Calculations on Au-197 Moessbauer spectrometry of AuPd2Mo (R3m, no. 160) with r2SCAN yield a quadrupole splitting (QS) at the Au site of 1.16 mm/s, a principal component of the electric field gradient at the gold site of 10.9 ×10²¹ V/m² and a (Vxx − Vyy)/Vzz at the Au site of 0.00.

Calculations on Ir-193 Moessbauer spectrometry of IrCu2O6 (Pnnm, no. 58) with r2SCAN yield a quadrupole splitting (QS) at the Ir site of -2.21 mm/s, a principal component of the electric field gradient at the iridium site of -14.3 ×10²¹ V/m² and a (Vxx − Vyy)/Vzz at the Ir site of 0.19.

With r2SCAN, we obtain for the 193Ir Mössbauer spectrum of Y2RuIrGa4 (Amm2) a quadrupole splitting (QS) at the Ir site of 2.61 mm/s, a principal component of the electric field gradient at the iridium site of 14.8 ×10²¹ V/m² and a (Vxx − Vyy)/Vzz at the Ir site of 0.97.

Calculations on Au-197 Moessbauer spectrometry of BiAuPd6Ba2 (R-3, no. 148) with r2SCAN yield a quadrupole splitting (QS) at the Au site of 4.68 mm/s, a principal component of the electric field gradient at the gold site of 44.2 ×10²¹ V/m² and a (Vxx − Vyy)/Vzz at the Au site of 0.00.

With r2SCAN, we obtain for the 197Au Mössbauer spectrum of PuAu2Zn3 (P6/mmm) a quadrupole splitting (QS) at the Au site of -1.37 mm/s, a principal component of the electric field gradient at the gold site of -12.9 ×10²¹ V/m² and a (Vxx − Vyy)/Vzz at the Au site of 0.00.

Calculations on the 197Au Mössbauer spectrum of Mg3Au3Al2 (P63/mcm) with r2SCAN yield a quadrupole splitting (QS) at the Au site of 0.29 mm/s, a principal component of the electric field gradient at the gold site of 2.64 ×10²¹ V/m² and a (Vxx − Vyy)/Vzz at the Au site of 0.53.

Calculations on the 193Ir Mössbauer spectrum of Mn2Fe2NiIrAl2 (P-4m2) with r2SCAN yield a quadrupole splitting (QS) at the Ir site of -0.75 mm/s, a principal component of the electric field gradient at the iridium site of -4.39 ×10²¹ V/m² and a (Vxx − Vyy)/Vzz at the Ir site of 0.84.

With r2SCAN, we obtain for the 197Au Mössbauer spectrum of Sc4RhAgAu2 (R-3m) a quadrupole splitting (QS) at the Au site of 0.02 mm/s.

With r2SCAN, we obtain for Au-197 Moessbauer spectrometry of ZnAu2Mg (P63/mmc, no. 194) a quadrupole splitting (QS) at the Au site of -1.28 mm/s, a principal component of the electric field gradient at the gold site of -12.1 ×10²¹ V/m² and a (Vxx − Vyy)/Vzz at the Au site of 0.00.

With r2SCAN+rVV10, we obtain for Ir-193 Moessbauer spectrometry of IrBa4Se (C2/m, no. 12) a quadrupole splitting (QS) at the Ir site of 1.91 mm/s, a principal component of the electric field gradient at the iridium site of 12.2 ×10²¹ V/m² and a (Vxx − Vyy)/Vzz at the Ir site of 0.31.

Calculations on the 197Au Mössbauer spectrum of Ba2AuZn4Ge3 (P-4m2) with r2SCAN yield a quadrupole splitting (QS) at the Au site of 2.98 mm/s, a principal component of the electric field gradient at the gold site of 28.1 ×10²¹ V/m² and a (Vxx − Vyy)/Vzz at the Au site of 0.00.

Calculations on Au-197 Moessbauer spectrometry of AuFeF6 (R-3, no. 148) with r2SCAN yield a quadrupole splitting (QS) at the Au site of -0.12 mm/s, a principal component of the electric field gradient at the gold site of -1.13 ×10²¹ V/m² and a (Vxx − Vyy)/Vzz at the Au site of 0.00.